1. MnIrZn₄ (No. 12), +0.5% uniaxial strain along [100]: r2SCAN meta-GGA atomic volume 13.7 A^3/atom
2. carbon bisulfide (No. 136): HSE06+D3 computed Eg (direct) 4.069 eV